DFT results

compound & symmetry & system & method & density of electronic states g(E) within roughly 0.4 eV on either side of the Fermi level [states/eV per atom] \\
\hline
Zr2WMo3 & No. 166 & Ti replacing W, on 1 of 4 sublattice sites & r2SCAN+SOC & 0.632 \\